Computed values

Within ωB97M-V//ωB97X-D3(BJ), the gas-phase ion-pair formation e⁻ + GeHMe3 → GeMe3⁺ + H⁻ + e⁻ (remark: not checked against measurements) is found to have a thermochemical threshold energy at 0 K of 9.08 eV.